Q: What does r²SCAN give for a cadmium dopant on an aluminum site (site 1 of 2) in ordered Ga$_{0.25}$Al$_{0.75}$As in I$\bar{4}$2m (1 in 12)?
A: The unit-cell parameter a is 5.672 Å, the cell length c is 11.50 Å, the average nearest-neighbor distance at the 4-coordinate dopant site is 2.614 Å and the ΔV/V (per-atom volumes) is 1.184 %.

Q: What does r²SCAN give for Zr substituting for Nb in NbMoRu6 in P4/mmm (1 in 4)?
A: The substitutional energy is -0.1 eV.

Task: estimate the OFR2 result for CeAl2Ge2 in P-3m1.
Answer: N(E) within ~0.2 eV of E$_{F}$ 1.063 states/eV per atom, spin polarization near the Fermi level 65.71 % and highest spin magnetic moment among all atomic sites 0.890 Bohr magnetons

Q: What does mBEEF give for a hafnium dopant on a titanium site in Ti$_{2}$SiAs$_{3}$ in P$\bar{4}$m2 (1 in 8)?
A: The N(E) within ~0.4 eV of E$_{F}$ is 0.320 states/eV per atom.

Task: estimate the GGA-PBEsol result for a neutral tin-on-rhodium antisite defect (site 3 of 3) in Rh$_{4}$Sn$_{5}$ in Fmmm (36-atom cell, Rh-rich).
Answer: formation enthalpy 2.7 eV

Q: What does BLYP give for a neutral vacancy on the magnesium sublattice in CaMgGe in P31m (27-atom cell, from the pure elements) (remark: doubtful: it includes the strain energy of another functional's geometry)?
A: The formation enthalpy is 1.2 eV.

Q: What does PET-OMat-S (machine-learned potential) give for a calcium dopant on a rubidium site in RbBaBr$_{3}$ in Pmmn (1 in 6)?
A: The substitutional energy is 0.3 eV.

Q: What does r²SCAN give for an arsenic dopant on a germanium site (site 3 of 3) in Sn$_{3}$Ge$_{3}$Si$_{8}$ in R3m (1 in 9)?
A: The substitutional energy is 0.6 eV.

Task: estimate the LDA result for the (10$\bar{1}$0) surface of Ti$_{3}$ZnN in P6$_{3}$/mmc (4.9 Å film).
Answer: N(E) within ~0.2 eV of E$_{F}$ 1.375 states/eV per atom

Q: What does r²SCAN give for a neutral vacancy on the tin sublattice in La$_{5}$SnGe$_{2}$ in Fmmm (32-atom cell, from the pure elements)?
A: The formation enthalpy is 3.5 eV.

Q: What does r²SCAN give for an iron dopant on a mercury site in HgTe (mercuric telluride) in P3$_{2}$21 (1 in 12)?
A: The total spin moment per cell is 4 Bohr magnetons and the highest spin magnetic moment among all atomic sites is 3.446 Bohr magnetons.

Q: What does HSE give for the (100) surface of InGa$_{2}$P$_{3}$ in C2/m (17.9 Å film)?
A: The electron affinity is 3.9 eV.

Q: What does r2SCAN+SOC give for Sb substituting for P in Ag3PS4 in Pmn21 (1 in 4)?
A: The substitutional energy is 0.8 eV.

Task: estimate the GGA-PBEsol result for Sc$_{3}$RuCo$_{2}$Sn$_{3}$ in P$\bar{6}$2m.
Answer: formation energy from the elements -0.5 eV per atom

Q: What does r²SCAN give for a neutral vacancy on the palladium sublattice (10-fold site) in MgPd$_{5}$Bi in P4/mmm (28-atom cell)?
A: The N(E) within ~0.4 eV of E$_{F}$ is 0.437 states/eV per atom.

Q: What does r²SCAN give for a silicon dopant on an antimony site (site 3 of 3) in In$_{6}$AsSb$_{5}$ in P$\bar{1}$ (1 in 10)?
A: The substitutional energy is 1.1 eV.

Q: What does r2SCAN+SOC give for a tellurium dopant on an antimony site (8-fold site) in NaInSb in P1 (1 in 12) (remark: doubtful: it includes the strain energy of another functional's geometry)?
A: The substitutional energy is -0.3 eV.

Task: estimate the GGA-PBEsol result for a strontium dopant on a magnesium site in Ca$_{2}$MgRuO$_{6}$ in C2/m (1 in 4).
Answer: N(E) within ~0.4 eV of E$_{F}$ 0.374 states/eV per atom, spin polarization near the Fermi level 61.99 %, total spin moment per cell 7.962 Bohr magnetons and highest spin magnetic moment among all atomic sites 1.057 Bohr magnetons

Task: estimate the r²SCAN result for a neutral titanium-on-nickel antisite defect (next to 12 Ni) in TiNi$_{7}$ in Fm$\bar{3}$m (32-atom cell).
Answer: N(E) within ~0.4 eV of E$_{F}$ 0.855 states/eV per atom, spin polarization near the Fermi level -60.43 %, total spin moment per cell 8.583 Bohr magnetons and highest spin magnetic moment among all atomic sites 0.907 Bohr magnetons

Q: What does WC give for a copper dopant on an indium site in D019 Ti$_{3}$In (25% Cu)?
A: The N(E) within ~0.4 eV of E$_{F}$ is 1.403 states/eV per atom.

Q: What does r²SCAN give for BaPtZn$_{4}$ in Pmma?
A: The unit-cell parameter a is 8.012 Å, the b is 4.095 Å and the cell length c is 7.743 Å.

Task: estimate the BEEF-vdW result for the (100) surface of CaCo$_{2}$P$_{2}$ in P4/nmm (15.4 Å film) (remark: doubtful: it includes the strain energy of another functional's geometry).
Answer: surface formation energy 1.1 J/m^2

Q: What does r2SCAN+D3(BJ) give for a sheet of AsNbO$_{4}$ in P$\bar{1}$ (2 layers)?
A: The E$_{vac}$ − E$_{VBM}$ is 6.5 eV.

Task: estimate the r²SCAN result for a nickel dopant on a copper site in YCuBC in P4/nmm (1 in 8).
Answer: N(E) within ~0.4 eV of E$_{F}$ 0.285 states/eV per atom

Q: What does r2SCAN+rVV10 give for a neutral vacancy on the nickel sublattice (site 1 of 5) in VNi$_{14}$Ge in P4/mmm (32-atom cell) (remark: doubtful)?
A: The N(E) within ~0.4 eV of E$_{F}$ is 0.932 states/eV per atom, the spin polarization near the Fermi level is -59.43 %, the total spin moment per cell is 11.55 Bohr magnetons and the highest spin magnetic moment among all atomic sites is 0.941 Bohr magnetons.

Q: What does MACE-MPA-0 (machine-learned potential) give for Pt$_{2}$Pd$_{2}$Ni$_{5}$ in C2/m?
A: The formation energy from the elements is 0.0 eV per atom.

Task: estimate the LDA result for a neutral vacancy on the cadmium sublattice (next to 3 Se and 1 Te) in Cd$_{3}$ZnSe$_{2}$Te$_{2}$ in R3m (32-atom cell).
Answer: theoretical widest gap in the density of states around E$_{F}$ 0.520 eV and theoretical energy separation between the highest filled and lowest empty states 0.000 eV

Task: estimate the EAM (force field) result for Pd$_{5}$Ni in P4/mmm.
Answer: min. optical phonon freq. at Γ (imag. as negative) 69.83 1/cm

Q: What does PET-MAD-S 1.6 (machine-learned potential) give for a neutral calcium-on-aluminum antisite defect in CaZn$_{2}$Al$_{2}$ in I4/mmm (25-atom cell, from the pure elements)?
A: The formation enthalpy is 1.5 eV.

Q: What does r²SCAN give for Sc2AsPO6 in R3m?
A: The θ$_{D}$ from the mean sound velocity is 409.2 K.

Task: estimate the SevenNet-l3i5+D3(BJ) (machine-learned potential) result for a neutral zinc-on-gallium antisite defect in Zn$_{3}$GaAlN$_{4}$ in Cc (36-atom cell, from the pure elements).
Answer: formation enthalpy 1.8 eV

Task: estimate the PET-OMAD-S (machine-learned potential) result for Pd$_{5}$Au$_{2}$Te in I4/mmm (remark: without LO-TO splitting).
Answer: highest optical phonon frequency at Γ 190 1/cm